DFT results

With r²SCAN, we obtain for the (101) facet of Nb₄Si₃W [No. 140] (4.5 Å thick layer) a density of states within about 0.2 eV of the Fermi level of 0.573 states/eV per atom.
With HSE06, we obtain for a Zn substitutional on Co in CoNi₄Pd₃ [No. 12] (site fraction 1/4) a largest spin moment on one atom of 2.372 μB.
Calculations on Al₅CoNiTi₄ [No. 6] with rVV10 yield a formation energy of -0.41 eV/atom.
With r²SCAN, we obtain for a neutral N-site vacancy (next to 6 Zr) in CaN₄Zr₃ [No. 194] (48 atoms per supercell, pure elements as reference) a formation energy of 3.67 eV.
Calculations on a neutral Br-site vacancy in Ba₂BrCIN₂ [No. 8] (28 atoms/cell) with r²SCAN yield a net spin moment of the cell of 1 μB and a largest spin moment on one atom of 0.020 μB.
With rVV10, we obtain for a Sb substitutional on Mo in MoS₃Se₅W₃ [No. 6] (site fraction 1/4) a calculated widest gap near the Fermi level of 0.384 eV and a calculated gap between filled and empty levels of 0.000 eV.
Calculations on neutral interstitial H in Br₆LaNaSr [No. 143] (27 atoms per supercell, pure elements as reference) with r²SCAN yield a formation energy of 2.28 eV.
With MVS, we obtain for Ba₂S₂Se₂Ta [No. 139] a density of states within about 0.4 eV of the Fermi level of 0.365 states/eV per atom.
With HSE12, we obtain for AlGa₂InSe₆ [No. 15] a calculated band gap of 1.34 eV.
Calculations on a neutral Zr-site vacancy (site 2 of 3) in Si₈Ta₂Ti₃Zr₃ [No. 6] (32 atoms/cell) with PBEsol yield a density of states within about 0.4 eV of the Fermi level of 0.440 states/eV per atom.
Calculations on an Al substitutional on Ge in GeO₈TiZr₂ [No. 3] (site fraction 1/4) with HSE06 yield a lattice constant a of 5.401 Å, a lattice constant b of 5.464 Å, a lattice constant c of 5.747 Å, a mean distance from the doped site to its 6 nearest neighbours of 1.920 Å and a change in volume per atom of 0.133 %.
Calculations on a neutral K-site vacancy (next to 1 Cl and 5 H) in ClH₃K₄ [No. 65] (48 atoms/cell) with HSE06 yield a net spin moment of the cell of 1 μB.
With r2SCAN+rVV10, we obtain for a Co substitutional on Ni in Al₄NiRu₃ [No. 47] (25% Co substitution) a density of states within about 0.4 eV of the Fermi level of 0.588 states/eV per atom.
Calculations on the (11-20) surface of Cu6InSn [P-6m2] (13.6 Å film) with HISS yield a work function of 4.33 eV.
With PBEsol, we obtain for the (110) facet of Al₂IrRh [No. 225] (8.4 Å thick layer) a density of states within about 0.2 eV of the Fermi level of 0.482 states/eV per atom.
With PET-MAD-S 1.6 (machine-learned potential), we obtain for InSe₄Sn₂ [No. 122] an elastic constant C11 of 64.74 GPa, an elastic constant C12 of 22.06 GPa, an elastic constant C13 of 21.16 GPa, an elastic constant C33 of 48.61 GPa and an elastic constant C44 of -3.23 GPa.
With HSE06, we obtain for a neutral Ag-on-Ru antisite defect in AgRuSn₄ [No. 69] (24 atoms/cell) a density of states within about 0.4 eV of the Fermi level of 0.261 states/eV per atom.
With HSEsol, we obtain for the (001) facet of Rh₈Sn [No. 139] (3.8 Å thick layer) (remark: doubtful: it includes the strain energy of another functional's geometry) a surface energy of 2.48 J/m2.
Calculations on the (110) surface of In2Ge [Fm-3m] (11.9 Å film) with PBEsol yield a surface energy of 0.49 J/m2.
With PBEsol, we obtain for a neutral B-site vacancy in B₂FeMn₂ [No. 127] (40 atoms/cell) a density of states within about 0.4 eV of the Fermi level of 0.856 states/eV per atom, a spin polarisation near the Fermi level of 16.50 %, a net spin moment of the cell of 34.78 μB and a largest spin moment on one atom of 1.663 μB.
Calculations on the (110) surface of Ca2YZn3 [P4/mmm] (7.6 Å film) with LDA yield a work function of 3.35 eV.
Calculations on a Pb substitutional on In in As₂GaIn₂Sb [No. 119] (site fraction 1/10) with MS-PBEl (remark: doubtful: it includes the strain energy of another functional's geometry) yield a substitution energy of 1.03 eV.
With PBEsol+D3(BJ), we obtain for a sheet of Ga6Se5S [Cm] (2 layers) (remark: doubtful) an electron affinity of 3.88 eV.
Calculations on a neutral Cs-on-Ag antisite defect in AgAsCs₂ [No. 63] (32 atoms/cell) with RS-DDH yield a calculated widest gap near the Fermi level of 1.423 eV and a calculated gap between filled and empty levels of 1.423 eV.
With AM05, we obtain for a Zr substitutional on vanadium in GeTaV [No. 62] (25% Zr substitution) a density of states within about 0.4 eV of the Fermi level of 0.440 states/eV per atom.
With PBEsol, we obtain for AgPS₄Zn [No. 82] a bulk modulus of 41 GPa.
Calculations on Bi₂Ca₃Pd₄ [No. 12] with r2SCAN+SOC yield a calculated band gap of 0.00 eV.
Calculations on a Lu substitutional on La in rhombohedral perovskite CuLaO₃ (site fraction 1/8) with PET-OMat-S (machine-learned potential) yield a substitution energy of 0.25 eV.
Calculations on neutral interstitial H in SiTaV [No. 189] (27 atoms/cell) with r²SCAN yield a density of states within about 0.4 eV of the Fermi level of 0.464 states/eV per atom, a spin polarisation near the Fermi level of -38.15 %, a net spin moment of the cell of 10.54 μB and a largest spin moment on one atom of 1.218 μB.
With r2SCAN-L, we obtain for CaCuO2 [P4/mmm] a density of states within about 0.4 eV of the Fermi level of 0.184 states/eV per atom.
With PBEsol, we obtain for a neutral Mg vacancy in MgMnPd6 [I4mm] (32-atom cell) (remark: doubtful) a net spin moment of the cell of 18.38 μB.
Calculations on KLi₂LuSb₂ [No. 164] with PBEsol yield a formation energy of -0.73 eV/atom.